Crystal; Space group; System; Functional; Remark; Result
monoclinic LaZnAl (110) surface; C2/m, No. 12; 7.9 Å thick layer; HSE06; doubtful: it includes the strain energy of another functional's geometry; surface energy σ 1.43 J/m2
phi-AgIn2; I4/mcm; Co substituting for Ag, 1 in 8; r2SCAN; doubtful: the k-mesh, or the interpolation on it, may be too coarse; DOS within ~0.4 eV of EF 0.404 states/eV per atom
tetragonal KAgC2; P42/mmc, No. 131; -; r2SCAN; -; hole conductivity effective mass (directional harmonic mean) 1.966 m0
YTi2Co3; P4/mmm; -; PBEsol; without LO-TO splitting; ω_max(Γ) 304 1/cm
cubic CaTiF6 (001) surface; Fm-3m, No. 225; 8.2 Å thick layer; r2SCAN+D3(BJ); -; surface energy σ 0.35 J/m2
monoclinic Zn4Sb3PI4; Cm, No. 8; -; rev-vdW-DF2; -; "volumetric mass density 4.968 g/cm³; mean nearest-neighbor separation 2.576 angstrom; unit-cell parameter a 9.032 angstrom; cell length b 8.212 angstrom; lattice constant c 10.74 angstrom; cell angle beta (conventional cell) 102.1 °"
triclinic ordered Al0.5Ga0.5PTe2Se2; P1, No. 1; -; SCAN; -; mean atomic volume 30.0 Å³/atom
trigonal Zr3Ti3Ge2Si; P31m, No. 157; antimony-for-germanium substitution (Sb_Ge), 1 out of 12; HSE06; -; substitutional energy -0.02 eV